DFT results

[anisotropic Eliashberg theory in r²SCAN] ScNiGe [Pnma]: anisotropic Eliashberg Tc with the r2SCAN functional (incl. SOC correction, if any) = 0.2 K
[r2SCAN] Ba3Au4Ge4 [Immm]: crystallographic density Dx = 8.78 g/cm³, energy above the convex hull of competing phases = 21 meV per atom, cohesive energy = 3.85 eV atom⁻¹, electronic density of states at the Fermi level N(EF) = 0.50 per eV per atom
[HSE06] M'-GdTaO4: theoretical bandgap energy = 5.7 eV
[r²SCAN, on the structure from HSE06] T2-MgAl2C2: electronic contribution to the dielectric constant (r2SCAN) = 7.26
[HSE06] MgV2O5 [Cmcm]: theoretical minimum vertical gap between the valence and conduction bands = 3.85 eV
[r²SCAN+rVV10] Hg3AsF6 (10-10) [P-31m]: E_vac − EF = 5.2 eV
[r²SCAN+rVV10] SrNiAs2 [Cmcm]: mean atomic volume = 20 A^3/atom
[HSE06] CrTiSbO6 [P4_2nm] (remark: without scattering by spins): HSE06 lattice thermal conductivity in the a direction at 300 K from the phonon BTE = 19.64 W/m·K, lattice thermal conductivity along the b axis at 300 K from the Boltzmann transport equation with HSE06 = 19.64 W/m·K, lattice part of the thermal conductivity parallel to c at 300 K (Boltzmann transport theory, HSE06 hybrid DFT) = 21.86 W/m·K, directionally averaged lattice thermal conductivity κL of the isotopically pure crystal at 300 K from the HSE06 phonon BTE = 20.59 W/m·K, lattice thermal conductivity along the most conductive direction at 300 K from the Boltzmann transport equation with HSE06 = 21.86 W/m·K
[the RPA on the volume (on r²SCAN's orbitals)] ZrPd2 [I4/mmm]: V0 (RPA) = 16.90 A^3/atom
[r²SCAN+rVV10] HgIn6Te4 (1-10) [P-1] (remark: perhaps lowered by a distortion): specific surface energy = 0.4 J/m2
[r²SCAN+U, with HSE06's ε∞] FeTi2O5 [Cmcm]: total (electronic + ionic) dielectric constant = 23
[r2SCAN] LiHf3Si3 [C2/m]: shear modulus μ = 91 GPa, Young's modulus = 223 GPa
[Slack's formula on r²SCAN's elastic constants] Mg2AsN3 [Cmc2_1]: κ_lat at 300 K from Slack's equation = 13.7 W/m·K
[r²SCAN+rVV10] CdGaON [Pca21]: shear modulus μ = 52 GPa, Young's modulus = 140 GPa
[perturbation theory (r²SCAN)] Cu2ZrSe3 [C2/m]: AMSET input high-frequency relative permittivity = 10.8
[Boltzmann equation in PET-MAD, on a structure that the potential relaxed and DFT didn't] ZnF2 [Pbcn], temperature: 300, grain: 20: coherence fraction κC/κL at 300 K (MLIP, BTE) = 10.85 %, four-phonon scattering fraction for heat-carrying phonons at 300 K (BTE, MLIP) = 8.5 %, mean free path above which phonons carry half of the heat at 300 K (Boltzmann transport, machine-learned potential) = 12.9 nm, lattice thermal conductivity κa at 300 K (Boltzmann transport, ML potential) = 4.98 W/m·K, κL along b at 300 K (BTE, MLIP) = 4.71 W/m·K, lattice thermal conductivity along [001] at 300 K obtained by solving the BTE with MLIP force constants = 5.68 W/m·K
[r²SCAN's bands fitted to HSE06's (with spin-orbit coupling)] Zn4Se3S [P-43m], temperature: 600, bands: hse06, carriers: holes, doping: 19: band gap used in the calculation (HSE06 with spin-orbit coupling) = 2.53 eV
[Eliashberg theory (on r²SCAN's linear response, with PBEsol's spin-orbit correction)] eta-Hf3N2 [R-3m]: r2SCAN electronic specific heat coefficient γ, including any spin-orbit correction = 3.75 mJ/(mol K²), anisotropic Eliashberg Tc with the r2SCAN functional (incl. SOC correction, if any) = 0.0 K, electron-phonon coupling constant λ = 0.31, isotropic Eliashberg Tc (r2SCAN, SOC-corrected where applicable) = 0.0 K, product λ⟨ω²⟩ of EPC constant and mean square phonon frequency in r2SCAN, with any SOC correction = 423 meV², logarithmic average phonon frequency ω_log = 24.7 meV
[r2SCAN] Ga2AlN3 [Cmc21]: shear modulus μ = 120 GPa, Young's modulus = 300 GPa
[PBEsol] sulvanite-type Cu3VTe4, temperature: 300: κ_lat,c (300 K, BTE, PBEsol) = 6.09 W/m·K
[r2SCAN] ReRu3 [P63/mmc], (20-21) surface: specific surface energy = 3.3 J/m2
[r2SCAN] Dy2Mn12P7 [P-6], (12-30) surface: specific surface energy = 1.6 J/m2
[r²SCANh] CaMg2Ga2N4 [Cm]: ΔHf = -0.8 eV atom⁻¹
[r2SCAN] Ca2V3O8 [C2/m], (110) surface: specific surface energy = 0.7 J/m2